Simulation summary

In2MnV (P4mm) by r2SCAN -> largest atomic moment 3.63 μB, magnetisation 0.13 T, size of the spin polarisation at Fermi level 5 %
Ta7LuO19 (10-12) surface (P-6c2) by r2SCAN -> surface energy 1.25 J/m²